According to DFT (r2SCAN), Sn4Se3Te [R-3m] (on the lattice of Pb4Se3Te) (remark: without LO-TO splitting) has a top zone-centre optical mode of 138 cm⁻¹. At the DFT (r2SCAN) level, NiPdCu8In2 [Immm] (remark: doubtful: the cell and its end members may not have kept one structure) shows an energy of mixing ΔE_mix (reference states: PdCu4In and NiCu4In, both in space group P6/mmm) of 1.862 meV/atom. At the N12 level, ZnTiSc2N [#123] shows a formation energy of -0.86 eV per atom. According to PBEsol+U, Al2ZnSe4 [#111] ([110] axis strained by +1.5%, remaining dimensions unchanged) has a strain-induced change in total energy of 1.634 meV/atom and a longitudinal stress in uniaxial tension (+) or compression (−) of 1.469 GPa. According to MS-B86bl, Al3Ni4Pt2Ge3 [#139] has a near-Fermi-level density of states (DOS, window half-width ≈ 0.4 eV) of 0.381 states/eV per atom. At the HISS level, SnCuMgLi [#216] shows a computed electronic band gap of 0.00 eV. According to DFT-PBEsol, VAlC2 [P3m1] has a V/N of 10.7 Å^3/atom. According to PET-OMAD-S (machine-learned potential), Sc2PS [#123] has a V/N of 17.6 Å^3/atom. At the PET-OMAD-S+D3(BJ) (machine-learned potential) level, In2Ga4AlSb7 [Imm2] (remark: without LO-TO splitting) shows a top zone-centre optical mode of 329 cm⁻¹. According to DFT (r2SCAN), Cd2Na4S2TeSe [#8] has an electron effective mass of 0.17 mₑ. At the DFT-PBEsol level, La2Y2PSbBi2 [#10] ((100) plane strained biaxially by +2.4%, remaining dimensions unchanged) shows a near-Fermi-level density of states (DOS, window half-width ≈ 0.2 eV) of 0.176 states/eV per atom, a strain-induced change in total energy of 14.35 meV/atom and an average in-plane stress (tensile positive) of 3.036 GPa. According to r2SCAN+D3(BJ)-ATM, ordered Na0.75Li1.25S [#6] (remark: doubtful: the cell and its end members may not have kept one structure) has an energy of mixing ΔE_mix (reference states: Li2S and Na2S, both in space group Pnma) of 34.44 meV/atom. According to DFT (r2SCAN), SnCa2Te3 [#71] (under uniaxial strain of -2% in the [010] direction) has a computed smallest valence-to-conduction band gap at the same k-point of 1.394 eV. At the DFT (LDA) level, La2CdCuSi2 [P-6m2] shows a formation energy of -0.55 eV per atom. At the DFT (r2SCAN) level, AlPtTa [#74] shows a lowest Γ-point phonon frequency excluding acoustic modes (imaginary reported as negative) of 60.15 cm⁻¹. At the r2SCAN+D3(BJ)-ATM level, ZrHfSr2O6 [#87] (remark: doubtful: the cell and its end members may not have kept one structure) shows an energy of mixing ΔE_mix (reference states: SrHfO3 and SrZrO3, both in space group I4/mcm) of -0.006 meV/atom.